Formula	Space group	System	Functional	Remark	Result	expt.
CdZnO2	R3m	-	MACE-MPA-0 (machine-learned potential)	-	lowest optical phonon frequency at Γ (imaginary shown as negative) 62.93 cm^-1	-
rhombohedral InGa3AlP5 (indium gallium aluminum phosphide)	R3m	(0001) in-plane biaxial strain of +1.5%	DFT-PBEsol	-	lowest optical phonon frequency at Γ (imaginary shown as negative) 47.31 cm^-1	-
rhombohedral K4BiNbCl12 (potassium bismuth niobium chloride)	R-3m	-	MACE-MPA-0 (machine-learned potential)	-	lowest optical phonon frequency at Γ (imaginary shown as negative) -60.25 cm^-1	-
rock-salt ZrN	Fm-3m	+2.4% biaxial strain in the (001) plane	DFT-r2SCAN	-	lowest optical phonon frequency at Γ (imaginary shown as negative) 424.2 cm^-1	-
rhombohedral AlBi2FeO6 (aluminum bismuth iron oxide)	R3	-	PET-OMat-S (machine-learned potential)	-	lowest optical phonon frequency at Γ (imaginary shown as negative) 82.71 cm^-1	-
monoclinic LiCa4GaAs4 (lithium calcium gallium arsenide)	Cm	-	DFT-PBE	-	lowest optical phonon frequency at Γ (imaginary shown as negative) 78.95 cm^-1	-
orthorhombic SiZrO4	Cmmm	-	rigid-ion Morse (force field)	doubtful: it relaxed to a cell whose proportions differ from the given one's by over 8%	lowest optical phonon frequency at Γ (imaginary shown as negative) -265.5 cm^-1	-
monoclinic In2GaAlO6 (indium gallium aluminum oxide)	Cm	-	DFT-PBEsol	-	lowest optical phonon frequency at Γ (imaginary shown as negative) 68.96 cm^-1	-
orthorhombic SnTiSi2O8	Pmmm	-	MACE-MPA-0 (machine-learned potential)	-	lowest optical phonon frequency at Γ (imaginary shown as negative) -134.3 cm^-1	-
InAlSb2	P3m1	+1% uniaxial strain along [11-20]	DFT (LDA)	-	lowest optical phonon frequency at Γ (imaginary shown as negative) 37.08 cm^-1	-
trigonal Ga4PAs2Sb	P3m1	-	DFT-PBEsol	-	lowest optical phonon frequency at Γ (imaginary shown as negative) 39.29 cm^-1	-
HfN	P63/mmc	-	PET-OMAD-S (machine-learned potential)	-	lowest optical phonon frequency at Γ (imaginary shown as negative) 124.0 cm^-1	-
monoclinic C5Si7	Cm	-	GFN1-xTB (tight binding)	-	lowest optical phonon frequency at Γ (imaginary shown as negative) 100.1 cm^-1	-
monoclinic InTaS2Se2	Pm	-	PBE+D3(BJ)	-	lowest optical phonon frequency at Γ (imaginary shown as negative) -111.8 cm^-1	-
tiemannite (HgSe)	-	(001)-plane biaxial strain: +2.4%, cell clamped out of plane	DFT (LDA)	-	lowest optical phonon frequency at Γ (imaginary shown as negative) 120.3 cm^-1	-
hexagonal BP	P-6m2	(0001) in-plane biaxial strain of +2%	DFT (LDA)	-	lowest optical phonon frequency at Γ (imaginary shown as negative) 41.28 cm^-1	-
monoclinic HfMoZrWO8	P2	-	CHGNet 0.3.0 (machine-learned potential)	-	lowest optical phonon frequency at Γ (imaginary shown as negative) -152.1 cm^-1	-
orthorhombic InAl2P2As	Imm2	-	PET-MAD-S 1.6 (machine-learned potential)	-	lowest optical phonon frequency at Γ (imaginary shown as negative) 74.83 cm^-1	-
CSi3	P-4m2	-	GFN1-xTB (tight binding)	-	lowest optical phonon frequency at Γ (imaginary shown as negative) 180.8 cm^-1	-
rhombohedral RbKSn2O3 (rubidium potassium tin oxide)	R-3m	(0001) in-plane biaxial strain of -1%	SevenNet-0+D3(BJ) (machine-learned potential)	-	lowest optical phonon frequency at Γ (imaginary shown as negative) -33.87 cm^-1	-
trigonal GaAlBN3	P3m1	-	MACE-MPA-0 (machine-learned potential)	-	lowest optical phonon frequency at Γ (imaginary shown as negative) 90.54 cm^-1	-
hexagonal WMoS2Te2	P-6m2	under uniaxial strain of +0.5% in the [0001] direction	PBE+D3(BJ)	-	lowest optical phonon frequency at Γ (imaginary shown as negative) 33.95 cm^-1	-
cubic C	Fd-3m	under uniaxial strain of -2% in the [001] direction	DFT (LDA)	-	lowest optical phonon frequency at Γ (imaginary shown as negative) 1340 cm^-1	-
cassiterite (SnO2)	-	(110) in-plane biaxial strain of +2%	DFT-r2SCAN	-	lowest optical phonon frequency at Γ (imaginary shown as negative) 138.3 cm^-1	-
rhombohedral AgScO2 (silver scandium oxide)	R-3m	lattice fixed to that of KScO2	DFT (LDA)	-	lowest optical phonon frequency at Γ (imaginary shown as negative) -75.15 cm^-1	-
orthorhombic InGa3NAs3	Pmm2	-	PET-OMAD-S+D3(BJ) (machine-learned potential)	-	lowest optical phonon frequency at Γ (imaginary shown as negative) 60.01 cm^-1	-
tetragonal SrZnSi3 (strontium zinc silicide)	I4mm	-	DFT-PBE	-	lowest optical phonon frequency at Γ (imaginary shown as negative) 106.2 cm^-1	-
cubic ZnAl2O4 (zinc aluminum oxide)	Fd-3m	lattice fixed to that of ZnGa2O4	DFT-PBEsol	-	lowest optical phonon frequency at Γ (imaginary shown as negative) 171.9 cm^-1; orientationally averaged electronic relative permittivity εr,∞ 3.612; n∞ (orientational average) 1.900; refractive index difference ne − no 0.000	unstrained ZnAl2O4 (gahnite, Fd-3m): refractive index = 1.8 (at 589 nm)
orthorhombic ZrTi3Si4 (zirconium titanium silicide)	Pmmm	-	PET-OMAD-S (machine-learned potential)	-	lowest optical phonon frequency at Γ (imaginary shown as negative) -40.07 cm^-1	-
wurtzite MgTe	-	-	DFT-PBE	-	lowest optical phonon frequency at Γ (imaginary shown as negative) 39.32 cm^-1; orientationally averaged electronic relative permittivity εr,∞ 5.481; n∞ (orientational average) 2.341; refractive index difference ne − no 0.026	-
TiWAl6	P4/mmm	-2.4% biaxial strain in the (001) plane	DFT-PBE	-	lowest optical phonon frequency at Γ (imaginary shown as negative) 133.5 cm^-1	-
hexagonal ScBN2	P-6m2	-	PET-OMat-S (machine-learned potential)	-	lowest optical phonon frequency at Γ (imaginary shown as negative) -697.6 cm^-1	-